DFT-r2SCAN predicts that the Si_Ge-H_i complex in Ge-I (at the measured lattice, charge -1, C3v symmetry, local vibrational mode: the 2nd highest of 3, a bend or wag of H across its bond to Si, 2-fold degenerate) (remark: the cell may be too small) has a proportion of the vibrational mode's kinetic energy localised on the hydrogen of the defect of 0.98.
detailed balance with unit sticking on r²SCAN+rVV10//rev-vdW-DF2 gives RhCp(CO)2 adsorbed on Si-terminated MnP-type RhSi(011) (axes b < a < c) (remark: the same calculation in rev-vdW-DF2 missed its lab check on binding energies; some starts fell apart, so it may be short-lived) a log10(kd/s⁻¹) for desorption at 200 °C of -4.7, a log10(kd/s⁻¹) for desorption at 300 °C of -0.7 and a log10(kd/s⁻¹) for desorption at 400 °C of 2.1.
HISS gives a Si dangling bond (backed by three Si, a centre of the Pb family) near the interface of Si(110)/SiO2 interface (distance from interface 2 into the Si: 0.9 Å) (remark: one site in one model; the same calculation in HSE06 failed its lab check) an effective correlation energy U_eff at charge state 0 of 1.23 eV.
DFT-r2SCAN gives Mg_i migration in w-AlN (path: the lowest for long-range travel within one plane, charge +2) (remark: not checked against measurements) a diffusion energy barrier of 1.86 eV.
ωB97M(2)//PBE0-D3(BJ) gives the gas-phase reaction La(SiH3)3 → La(SiH3)2 + SiH3 (remark: not checked against measurements) a reaction enthalpy for bond cleavage at 298 K of 221.7 kJ mol⁻¹.
r²SCAN+rVV10 gives the 180° DW on (010) in o-Hf0.875Zr0.125O2 (Pca21) (tetragonal pattern flipped at the wall, polar layers unshifted, local structure as in the Pbca phase, one random solid-solution snapshot, N = 168 sites) an a_single-domain of 5.236 Å, a lattice constant b (of a single domain) of 5.023 Å and a cell length c (monodomain) of 5.048 Å.
DFT-PBEsol predicts that TaN (P-6m2) (WC-type crystal, [0001] tensile test, cell otherwise free to relax) (remark: past the first instability in r2SCAN) has a tensile Cauchy stress σ at a strain of 17.5% of 93.9 GPa, a tensile Cauchy stress σ at a strain of 20% of 101.3 GPa, a tensile Cauchy stress σ at a strain of 22.5% of 107.3 GPa, a tensile Cauchy stress σ at a strain of 25% of 112.2 GPa, a tensile Cauchy stress σ at a strain of 27.5% of 115.7 GPa and a tensile Cauchy stress σ at a strain of 30% of 117.7 GPa.
r²SCAN+rVV10 gives a C atom (in a molecule with no bond to the surface; bonded to O and 2 C; one of 2 alike) of intact adsorbed 2,2,6,6-tetramethyl-3,5-heptanedione (enol) on (101) face of alpha-cristobalite SiO2 carrying 4.9 hydroxyls per square nanometre as single silanols (adsorbed at a surface density of 0.61 × 10¹⁴ per cm²) a r(C-O) of 1.33 Å, a C-C bond length (min) of 1.37 Å, a longest C–C bond length of 1.50 Å and a vertical distance above the highest heavy atom of the adsorbate-free surface of 2.2 Å.
DFT-r2SCAN predicts that H trapped at a vacancy in Ag (Fm-3m) (vacancies in thermal equilibrium, H2 partial pressure of 1 bar, neglecting compound formation) (remark: not checked against measurements) has a log₁₀ solubility of H (H/host atomic ratio) at 100 °C of -19.2, a log₁₀ solubility of H (H/host atomic ratio) at 400 °C of -11.6 and a log₁₀ solubility of H (H/host atomic ratio) at 800 °C of -8.0.
DFT-HSE06 gives the N_C-V_C complex in diamond (C) (lowest-energy structure taken separately for each charge) a lowest eigenvalue of the elastic dipole tensor in charge state -1, with the Fermi level at the VBM (positive for lattice expansion) of -4.4 eV, a P2 (principal elastic dipole components ordered P1 ≤ P2 ≤ P3, positive = expansive), q = -1, EF = E_VBM of -4.4 eV and a P1 in the -1 charge state for EF = Ev (elastic dipole principal values ordered P1 ≥ P2 ≥ P3, positive for dilatation of the crystal) of 8.2 eV.
PBEsol on r²SCAN geometries predicts that an extra Rh atom in amorphous Ni50Zr50 (relaxed from the largest voids, mean over sites) (remark: not checked against measurements; a learned potential made the glass) has a formation energy with μ_Rh = E(bulk Rh) of -0.99 eV and an E_sol at the saddle point of the easiest hop, referenced to bulk Rh of -0.10 eV.
RPBE//rev-vdW-DF2 predicts that the Si-terminated TiSi(210) slab with SiBr3I adsorbed (bulk axes b < c < a) (remark: the same calculation in rev-vdW-DF2 missed its lab check; some starts fell apart, so it may be short-lived) has a ΔE_ads (negative for stable adsorption) of 0.04 eV and a formation energy w.r.t. HBr(g) + SiH4(g) + HI(g) + H2(g) of -2.51 eV.
PBE0-D3(BJ)//ωB97X-D3(BJ) predicts that the dipolar dissociation (DD) channel e⁻ + Se(CF3)Cl → Cl⁻ + [Se(CF3)]⁺ + e⁻ (gas phase) (remark: not checked against measurements) has a thermochemical threshold at 0 K of 8.99 eV.
DD-PBE0 on HSE06 geometries gives the Fe_Ga-V_N complex in wurtzite GaN (charge 0, spin 2, about Cs symmetry, nucleus: Ga with 4 N at 1.95 Å, 3.22 Å from the atom with the most spin) (remark: the isotropic part lacks core polarization) an isotropic hyperfine parameter a(⁶⁹Ga) of 11.5 MHz and a Ga-69 dipolar hyperfine constant A_dip (A∥ = A_iso + 2A_dip) of 1.05 MHz.
RPBE on r²SCAN geometries predicts that Ru on Ta's site in Ta2N (P-31m) (remark: not checked against measurements) has a solution energy of Ru relative to bulk Ru and bulk Ta of 2.07 eV.
rev-vdW-DF2 predicts that C2* → 2 C* on the Ir(111) surface has a r‡(C–C), breaking bond of 2.25 Å, a ν_imag of the transition state (magnitude, slab frozen) of 232 1/cm, a Q_ads^TS (Bader, net) of -0.74 e and a ZPE difference between transition state and initial state of -0.03 eV.
TASK on r²SCAN+rVV10 geometries predicts that substitutionally doped 2H-MoS2 (P63/mmc, Nb on Mo, site fraction 12.5%, N_Nb = 2.3×10²¹ cm⁻³) (layered crystal in bulk form, neutral dopant superlattice, r2SCAN+rVV10 cell parameters of the undoped host, SOC excluded) (remark: not checked against measurements) has a valence band edge shift due to doping (lowest split component) of -0.847 eV, a weight of the lowest split VBM level in the spectral function of 7 %, an energy shift upon doping of the second-lowest component of the split valence band maximum of 0.250 eV and a spectral weight carried by the second-lowest component of the split valence band maximum of 91 %.
RPBE gives ZrPd2 (I4/mmm) (remark: the lattice has imaginary phonons at 295 K in one or more functionals) a lattice constant a of 3.489 Å and a c lattice constant of 8.824 Å. As measured, it has a = 3.426, c = 8.644 Å (MoSi2 type).
ωB97M-V//ωB97X-D3(BJ) predicts that the gas-phase dissociative ionization e⁻ + MoOCl(NMe2) → MoCl(NMe2) + O⁺ + 2 e⁻ (remark: not checked against measurements; a ground state's spin is unsure) has a thermochemical threshold at 0 K of 20.23 eV.
r²SCAN+rVV10 predicts that the reaction Co(hfac)2* + 2 H* (on O) → Co vacancy holding 2 H + Co(hfac)2(g) at a top Co atom (originally bonded to 5 O) on bare CoO(100) (1.42 nm² cell) (remark: not checked against measurements; a structure isn't fully relaxed; another spin state is close in energy; crowded by its periodic images) has an E_des of the etch product of 3.28 eV.
r²SCAN+rVV10 predicts that initially unpassivated aluminum (110) surface with fluorine adsorbed to an areal density of 8.9 atoms/nm² (0.90 nm² supercell) (remark: a rebuilt layer, which a real surface needn't reach; this method missed its lab check on level shifts) has an E_vac − EF of 5.53 eV and a work-function difference, modified minus unmodified surface of 1.36 eV.
rev-vdW-DF2 on r²SCAN+rVV10 geometries predicts that one Xe atom in organosilicate glass (SiCOH) with one methyl group to three Si (modelled as Si30C10O55H30) (at one cell's bottleneck, centred 1.46 Å from the nearest atom of the undisturbed glass, closest contact Xe to H 2.86 Å) (remark: not checked against measurements; the glass is a bond-switching model) has a permeation barrier (highest point on the lowest-barrier path through the glass, relative to the free gas) of 1.01 eV and a diffusion barrier (highest point on the lowest-barrier path through the glass, relative to the lowest-energy site) of 1.35 eV.
RPBE on rescaled PBEsol geometries predicts that Co (P6_3/mmc) (remark: not checked against measurements) has a bulk Sharvin conductance per unit area in the [1-210] direction at 300 K of 1.07 ×10¹⁵ S/m².
r²SCAN+rVV10 gives the etch step (*Si)2SiF2 → the surface without it + SiF2(g) (SiF2 leaving; once the site has reacted with 1 F2) on Si(111) with a full layer of F, one on each top Si atom (1.15 nm² supercell) (remark: an adsorbed atom starts beneath the surface) a Si-Si distance at the transition state (a bond that the reaction breaks, shorter of two) of 3.11 Å, a Si-Si distance at the transition state (a bond that the reaction breaks, longer of two) of 4.52 Å and a lower bound on the imaginary frequency of the first-order saddle point of 41 1/cm.
LAK on r²SCAN geometries gives an O atom (neighbours Ga at 1.89 Å (which has 3 O), Ga at 1.93 Å (4 O), Ga at 2.09 Å (5 O), In at 2.35 Å (6 O); 3.69 Å from the defect) at an O vacancy holding one H (charge 0; as H on metal; the missing O was bonded to 2 Ga; nearest metals Ga at 1.6 Å, Ga at 1.9 Å, Ga at 2.6 Å, In at 3.2 Å and Ga at 3.5 Å) in In-Ga-O in the amorphous phase (In:Ga at. ratio 1:2) (remark: not checked against measurements; a learned potential made the glass; it may ionize in a larger cell; this form is never the stable one in HSE06) a ¹⁷O isotropic hfcc of -60.1 MHz, a ¹⁷O HFC tensor principal value of least magnitude of -49.8 MHz, an intermediate-magnitude principal value of the ¹⁷O hyperfine tensor of -50.0 MHz and a largest-magnitude principal value of the ¹⁷O hyperfine tensor of -80.6 MHz.
optB88-vdW//r²SCAN+rVV10 predicts that the reaction [C4H9S]* + GaCl3 → Cl* + [C4H9S]GaCl2* at a full inhibitor layer of butanethiol (bound by BuSH → C4H9S* + ½ H2; 5.9 per nm²) on Mo (110), bare (surface cell area 1.54 nm²) (remark: not checked against measurements; the top may be a constrained point on the way into the layer) has an apparent activation energy relative to the separated reactants of 1.29 eV.
DFT (LDA) gives tetragonal (P42/nmc) ZrO2 with Y on 12.5% of the cation sites and compensating vacancies on 3.12% of the O sites, with the dopants filling adjacent cation planes in turn, normal to the polar phase's a axis (Zr28Y4O62 supercell, cell shape and volume relaxed to zero stress) (remark: the same calculation in r2SCAN+rVV10 missed its lab check) a mean static k value at fixed strain of 30.6, a minimum principal static dielectric constant (clamped, constant strain) of 28.8, an intermediate principal component of the static permittivity tensor (clamped) of 30.8 and a highest principal static relative permittivity at constant strain of 32.2.
HSE06 (partly with r²SCAN force constants) + T-matrix and Boltzmann transport predicts that a Li_Zn center in ZnInGaO4 (R3m) (ordered approximant, -1 charged defect, excl. free-carrier scattering, directional avg.) (remark: the same calculation in r2SCAN missed its lab check on dopants that give free carriers; the defect's scattering is probably a little low; the real, disordered material conducts heat much less well) has a lattice contribution to the thermal conductivity at 300 K with 1 × 10¹⁷ defects per cm³ of 25.4 W m-1 K-1, a κL at 300 K with 1 × 10¹⁸ defects/cm³ of 25.4 W m-1 K-1, a κ_lat(300 K) at a defect concentration of 1×10¹⁹ cm⁻³ of 25.1 W m-1 K-1, a lattice thermal conductivity at 300 K for a defect concentration of 1 × 10²⁰ cm⁻³ of 22.8 W m-1 K-1 and a lattice thermal conductivity at 300 K for a defect concentration of 1 × 10²¹ cm⁻³ of 16.0 W m-1 K-1.
HSE06-D3//r²SCAN+rVV10 predicts that HCHO on clean monoclinic HfO2(-111) (adsorbed without dissociation, 0.76/nm²) (remark: a bond of the surface opens) has a binding energy to the surface (negative if bound) of -1.96 eV.
optB88-vdW//rev-vdW-DF2 gives the dissociation of adsorbed SiI3OCH3 into adsorbed CH3O and SiI3 on the Si-terminated TaSi2(10-12) surface (remark: not checked against measurements) an energy of reaction with all species adsorbed separately of -1.20 eV.
transition-state theory on rev-vdW-DF2//r²SCAN+rVV10 predicts that butanethiol adsorbed on bare C54-TiSi2(001) (1.57 nm² cell, gas at 10 Pa) (remark: not checked against measurements; the slab has a lower form) has a log10(equilibrium coverage) of the molecularly adsorbed species at 250 °C, as a fraction of sites and with reactions neglected of -1.2.
PBE0-D3(BJ) gives gaseous [Ag(iPr-fmd)]2 (iPr-fmd: N,N'-diisopropylformamidinato) a r(Ag-N) between the central atom and the ligand of 2.093 Å, a q_IAO of the central Ag of 0.50 e, a Q_Bader of the central Ag of 0.47 e and a through-space distance between the two central atoms of 2.749 Å.